formula  system  method  remark  nuclear quadrupole coupling constant C_Q of ¹⁷O [MHz]
underdense amorphous InGaZnO4 of density 5.24 g/cm³  O atom (bonded to 3 In and 1 Zn; 3.86 Å from the defect) at an O vacancy holding one H (charge +1; as H on metal; the missing O was bonded to 2 In, 1 Ga and 1 Zn; nearest metals Ga at 1.8 Å, Zn at 2.0 Å, In at 2.5 Å, In at 3.1 Å and In at 3.7 Å)  HSE06 on r2SCAN geometries  such values missed their lab check; a learned potential made the glass  2.61